According to r2SCAN ΔSCF on r2SCAN+rVV10 geometries, an O atom (bonded to C; one of 2 alike) of intact adsorbed CoCp(CO)2 on pristine TiN (100) facet (coverage 0.86 per nm²) (remark: not checked against measurements; partly dissociated, with a bond stretched by over 18%) has an initial-state part of the O 1s shift (relative to O bonded to C in gaseous CoCp(CO)2, after adding the adsorbate-free surface's work function) of -1.29 eV.
According to r2SCAN ΔSCF on r2SCAN+rVV10 geometries, an O atom (in O3; bonded to 2 O) of reacted O3 (turned into ClO3 (with Cl from the slab, on Si)) on low-cristobalite SiO₂(101) with surface chlorine at an areal density of 4.9 nm⁻² (coverage 0.61 per nm²) (remark: not checked against measurements; other products may be lower) has an initial-state part of the O 1s shift (relative to O bonded to 2 O in gaseous O3) of -2.86 eV.
According to r2SCAN ΔSCF, an Y-on-Hf substitution neighboring a La-on-Hf substitution (Y_Hf–La_Hf) in HfZrO₄ in Pc (polar orthorhombic phase, Hf and Zr in alternate (001) planes, charge 0, atom: O with 1 O at 1.49 Å, 1 Zr at 2.15 Å, 1 Y at 2.25 Å and 1 La at 2.49 Å, 2.3 Å from the defect) (remark: such values missed their lab check) has an initial-state contribution to the O 1s core-level shift relative to the same site in the perfect crystal of 3.03 eV.
At the r2SCAN ΔSCF on r2SCAN+rVV10 geometries level, an O atom (in C4FeO4; bonded to C; one of 2 alike) of the adsorbed product of the step Fe(CO)5 → Fe(CO)4* + CO on HfO₂(1̄11) (monoclinic, hydroxylated, 2.3 terminal OH nm⁻² + 2.3 bridging OH nm⁻²) (coverage 0.76 per nm²) (remark: its lab check passed, but had no case like this; the product may have lower forms) shows an initial-state contribution to the O 1s core-level shift relative to the substrate peak of 2.49 eV.
At the PBEsol ΔSCF on HSE06 geometries level, an O atom (bonded to 2 Al at 1.78 to 1.81 Å and 1 Zn at 2.20 Å; 4.1 Å from the defect's centre; 0.6 Å into the amorphous Al2O3 from the interface) at an O vacancy with 2 N in place of 2 O beside it (charge +3; spin moment 1 μB; 1.3 Å into the amorphous Al2O3 from the interface) in a stack of amorphous InGaZn₄O₇ capped with amorphous Al₂O₃ (remark: atoms' shifts narrowly missed their lab check; one small model of the interface; includes a wider rearrangement of the stack; atoms move off their sites) shows an O 1s initial-state shift with respect to the average binding energy in the interior of the amorphous Al₂O₃ without the defect of 0.91 eV and a total minus initial-state O 1s BE shift, both measured from the mean line inside the amorphous Al₂O₃ with the defect absent of -0.57 eV.
At the r2SCAN ΔSCF on r2SCAN+rVV10 geometries level, an O atom (bonded to O and 3 Zr of the surface) of adsorbed atomic O on hydroxylated monoclinic ZrO2(-111), with 4.5 bridging OH per nm² (coverage 0.75 per nm²) (remark: not checked against measurements; a bond of the surface opens) shows an O 1s BE shift, initial-state part (reference: O bonded to 2 H in gas-phase H₂O) of 1.15 eV.
According to PBEsol ΔSCF on HSE06 geometries, an O atom (bonded to 3 Al at 1.72 to 1.93 Å; 2.9 Å from the defect's centre; 2.9 Å into the amorphous Al2O3 from the interface) at an O vacancy with 2 N in place of 2 O beside it (charge +3; spin moment 1 μB; 0.5 Å into the amorphous Al2O3 from the interface) in a stack of amorphous Al2O3 on amorphous InGaZnO4 (remark: atoms' shifts narrowly missed their lab check; one small model of the interface; includes a wider rearrangement of the stack; an unsure alignment; atoms move off their sites) has an initial-state O 1s binding energy shift relative to the same atom in the defect-free structure of 0.44 eV and an O 1s chemical shift due to final-state effects, relative to the same atom in the defect-free system of -0.08 eV.
At the PBEsol ΔSCF on HSE06 geometries level, an O atom (bonded to 2 Zr at 1.94 to 1.96 Å with an angle of 164°; 2.5 Å from the defect's centre; 3.3 Å into the amorphous ZrO2 from the interface) at an O vacancy (charge +1; spin moment 1 μB; 5.7 Å into the amorphous ZrO2 from the interface) in a stack of amorphous Al₂O₃ capped with amorphous ZrO₂ (remark: atoms' shifts narrowly missed their lab check; one small model of the interface) shows an initial-state O 1s binding energy shift relative to the same atom in the defect-free structure of 0.34 eV and an O 1s chemical shift due to final-state effects, relative to the same atom in the defect-free system of -0.07 eV.
At the r2SCAN ΔSCF on r2SCAN+rVV10 geometries level, an O atom (in C4H10AlO3; bonded to O and C; accepting an H bond from O) of the adsorbed product of the step O-AlEt2* + O3 → O-AlEt(CH2CH2-OOOH)* (earlier: AlEt3 monomer binds at O-H and loses Et as C2H6) on hydroxylated α-Al₂O₃(0001) slab carrying 15.3 bridging OH groups per square nanometer of surface (coverage 0.73 per nm²) (remark: its lab check passed, but had no case like this; the product may have lower forms) shows an initial-state contribution to the O 1s core-level shift relative to the substrate peak of 3.67 eV.
According to PBEsol ΔSCF on HSE06 geometries, an O atom (bonded to 1 C at 1.42 Å and 1 Si at 1.68 Å with an angle of 116°; 1.4 Å from the defect's centre; 0.4 Å into the amorphous SiO2 from the interface) at a Si vacancy (charge +1; spin moment 1 μB; 0.7 Å into the 4H-SiC from the interface) in a stack of SiO₂ on (112̄0)-oriented SiC (4H polytype) (remark: atoms' shifts narrowly missed their lab check; one small model of the interface; includes a wider rearrangement of the stack; atoms move off their sites) has an O 1s initial-state shift with respect to the average binding energy in the interior of the amorphous SiO₂ without the defect of 1.49 eV and a total minus initial-state O 1s BE shift, both measured from the mean line inside the amorphous SiO₂ with the defect absent of -1.21 eV.
At the r2SCAN ΔSCF on r2SCAN+rVV10 geometries level, an O atom (in C11H19O2; bonded to C, and to Cu of the surface; one of 2 alike) of reacted 2,2,6,6-tetramethyl-3,5-heptanedione (enol) (split into C11H19O2 (on Cu) and H (on O)) on bare Cu2O(111) (coverage 0.81 per nm²) (remark: its lab check passed, but had no case like this; another termination may be more stable; the surface is metastable, as it has a lower form; includes a rearrangement of the slab; other products may be lower) shows an initial-state contribution to the O 1s core-level shift relative to the substrate peak of 0.04 eV.